Calculated properties

ScTe$_{2}$ in P$\bar{3}$m1; r2SCAN+rVV10; V/N 30.2 Å^3/atom
C$_{3}$PdSr$_{2}$ in P4/mmm; r2SCAN; V/N 17.2 Å^3/atom
ordered Si$_{3}$I$_{0.5}$Br$_{0.5}$ in Pm, spin polarisation off; r2SCAN+D4; V/N 24.3 Å^3/atom
Ba$_{3}$Li$_{7}$Pd$_{2}$ in P$\bar{3}$m1, spin polarisation off; r2SCAN; V/N 28.5 Å^3/atom